Calculated properties

Crystal, Space group, Case, Theory, Remark, Result
GaAgSe2O8, "C2/m, No. 12", -, HSE06, -, enthalpy of formation -0.85 eV per atom
Ge5S2Se2Te, "R3m, No. 160", -, B3LYP+SOC, -, calculated energy band gap 0.94 eV
Cu3Pt2, "R-3m, No. 166", -, MACE-MPA-0 (machine-learned potential), -, mean atomic volume 13.7 Å³/atom
Mn4Fe2GeSi, P-4m2, at 4 GPa, r²SCAN, doubtful, volume change -3.089 %
PdCuSn4, P4/mmm, -, PBEsol, -, calculated energy band gap 0.00 eV
SnAuSb2, "Cmmm, No. 65", -, TM, -, mean atomic volume 24.8 Å³/atom
Ga3AlPBiAs2, Pm, -, PET-MAD-S 1.6 (machine-learned potential), -, bulk modulus B 62 GPa
Cd5S4Se, "I-4, No. 82", -, LDA, -, harmonic mean of the directional hole effective masses 0.206 m_e